Simulation summary

Pb$_2$SSe$_3$Zn$_2$ (space group R3m); DFT-r2SCAN; D$_{calc}$ 5.923 g/cc; average nearest-neighbor distance 2.583 Å; a-axis length 4.020 Å; unit-cell parameter c 48.93 Å; mean bond length between the Pb site and its 4 nearest neighbours 2.954 Å
RbK2LaBr6 (space group R3), +1% biaxial strain in the (0001) plane; N12-SX; calculated lowest direct band-gap energy E$_{dir}$ 5.837 eV